Simulation summary

[HISS] Ag₂HgGeSe₃Te (#8): average volume per atom = 27.7 Å³ per atom
[HSE06] Cd₂Zn₃S₃Te₂ (#160): conduction-band effective mass = 0.16 m_0
[MS-B86bl] NaCsSeO₄ (#82): theoretical min. direct gap = 4.328 eV
[optB86b-vdW] Hf2ZnN (R-3m), +1.2% biaxial strain in the (0001) plane: D(E) averaged from about 0.2 eV below to about 0.2 eV above E_F = 0.403 states/eV per atom, energy difference ΔE with respect to the unstrained lattice = 3.612 meV/atom, mean biaxial stress (tension positive) = 3.215 GPa
[rev-vdW-DF2] PtSeBr₂ (#11): hole effective mass m_h* harmonically averaged over directions = 0.871 m_0, modulus of rigidity (Hill average) = 12.13 GPa, E_Hill = 31.01 GPa, Poisson's ratio ν_H in the Hill approximation = 0.278
[r²SCAN] Pt₂AuCu (#123): D(E) averaged from about 0.2 eV below to about 0.2 eV above E_F = 0.828 states/eV per atom, average band velocity magnitude at E_F = 4.543 10⁵ m/s, intraband plasma frequency ω_p (isotropic average) = 6.867 eV, bare in-plane plasma frequency ω_p,ab = 7.180 eV, free-carrier plasma energy in the c direction = 6.194 eV, ρ × λ (directional average) = 7.770 10⁻¹⁶ Ω m²
[PBEsol] Ir₅Ru (#123): bulk resistivity × MFP, c direction = 5.021 10⁻¹⁶ Ω m²
[optB88-vdW] HfTaMn₂ (#123): D(E) averaged from about 0.4 eV below to about 0.4 eV above E_F = 0.887 states/eV per atom, largest on-site spin moment = 0.002 μB